{"formula": "TaNbO₅", "sg": "Pm, no. 6", "xc": "DFT (PBE)", "energy of formation [eV per atom]": -2.77}
{"formula": "H3Cu2O3I", "sg": "R-3m", "xc": "DFT (r2SCAN)", "energy of formation [eV per atom]": -0.76}
{"formula": "BaBi3", "sg": "Pm-3m", "xc": "MACE-MPA-0 (machine-learned potential)", "energy of formation [eV per atom]": -0.48}
{"formula": "Ag₂NiSn", "sg": "Pm, no. 6", "xc": "DFT (r2SCAN)", "remark": "doubtful: it includes the strain energy of another functional's geometry", "energy of formation [eV per atom]": 0.08}
{"formula": "Tl₂NiSnTe₄", "sg": "I-42m, no. 121", "xc": "DFT (PBEsol)", "energy of formation [eV per atom]": -0.08}
{"formula": "HfMoCo₂Si₂", "sg": "Pmc2₁, no. 26", "xc": "SevenNet-0 (machine-learned potential)", "energy of formation [eV per atom]": -0.75}
{"formula": "ScAlO3", "sg": "R32", "xc": "DFT (PBE)", "remark": "doubtful: it includes the strain energy of another functional's geometry", "energy of formation [eV per atom]": -3.20}
{"formula": "CsCl-type RuSi", "sg": "Pm-3m", "xc": "DFT (PBE)", "energy of formation [eV per atom]": -0.62, "experiment": "RuSi (phase not stated): formation enthalpy = -67 kJ/mol (298 K)"}